Computed values

At the DFT (PBEsol) level, HfO₂ (polar orthorhombic, No. 29) doped with Sr and Ta on 3.12% and 6.25% of the cation sites respectively (stress-free, one quasi-random Hf29Ta2SrO64 cell) (remark: not checked against measurements) shows a Hill bulk modulus of 212 GPa and a Hill shear modulus of 109 GPa. According to DFT (r2SCAN), a Zn atom (bonded to 4 O; 3.39 Å from the defect) at an O vacancy holding two H (charge 0; as two H on metals; the missing O was bonded to 1 In, 1 Ga and 2 Zn; nearest metals In at 2.1 Å, Zn at 2.1 Å, Zn at 2.1 Å, Ga at 2.5 Å and Zn at 3.4 Å) in amorphous In-Ga-Zn-O (In:Ga:Zn = 1:1:2) (remark: such values missed their lab check; a learned potential made the glass) has a quadrupole coupling C_Q of ⁶⁷Zn of -27.3 MHz and a field-gradient asymmetry η of 0.69. According to HSE06+D3(BJ), a regular Sn-Al bond with added F near the interface of amorphous Al2O3 on SnO(001) (0.7 Å into the SnO from interface 1) (remark: one site in one model; shallow levels aren't counted; the passivant doesn't stay bonded at the defect) has a stable charge across the gap of SnO of -1 e. At the DFT (r2SCAN) level, the As–vacancy complex (As_N–V_N) in wurtzite GaN (net spin 0 μB at charge +3 and 1 μB at charge +2, in a metastable form at charge +2) (remark: one charge is never the lowest (negative U); one charge would lose its carrier to a band) shows a mass-weighted displacement ΔQ between the charge states (+3/+2) of 4.21 amu^½ Å and a largest displacement of an atom between the charge states (+3/+2) of 0.29 Å.